{"formula": "Ba2BiInO6", "sg": "C2/m", "xc": "r2SCAN meta-GGA", "volume [Å³ per atom]": 15.2}
{"formula": "AgGaSnS4", "sg": "I-4", "xc": "r2SCAN+rVV10", "volume [Å³ per atom]": 23.6}